Computed values

Crystal & Symmetry & System & Functional & min. optical phonon freq. at Γ (imag. as negative) [cm^-1] \\
\hline
SbNbS4 & P-6m2 & (0001) biaxial strain, ε∥ = +2%, ε⊥ = 0 & PBE+D3(BJ) & 22.87 \\
PdPtSe2S2 & - & freestanding sheet, uniaxial Δa/a0 = +2.25%, with a the shortest lattice vector & PBEsol & 93.13 \\
Zn2ScAl3O8 & R-3m & - & SevenNet-0 (machine-learned potential) & 165.4 \\
ordered SnGe0.5Si1.5P4 & Pm & - & SevenNet-l3i5 (machine-learned potential) & -92.29 \\
BeCd3O4 & P3m1 & - & MACE-MPA-0+D3(BJ) (machine-learned potential) & -226.9 \\
cubic KNbO3 & - & - & PET-OMat-S (machine-learned potential) & -215.3 \\
Ge3C & P-4m2 & - & PBE & 95.50 \\
TaZrN2 & P-6m2 & - & PBEsol & 143.5 \\
WC-type HfS & P-6m2 & - & SevenNet-0 (machine-learned potential) & 183.3 \\
CaLi2 & I4/mmm & - & AM05 & 183.9 \\
Zn2HgSTe2 & P3m1 & - & PET-MAD-S 1.6 (machine-learned potential) & 27.65 \\
cubic perovskite YAlO3 & Pm-3m & - & SevenNet-0+D3(BJ) (machine-learned potential) & -63.71 \\
MoSe2 & - & freestanding sheet, biaxial in-plane strain ε = -3% & PBE & 164.8 \\
InGa2AsSb2 & I-4m2 & - & PBEsol & 41.15 \\
ordered AlTa0.5Nb0.5O4 & Imm2 & - & PET-OMat-S (machine-learned potential) & 21.81 \\
TaNb5C6 & Pmm2 & - & PET-OMAD-S (machine-learned potential) & 110.8 \\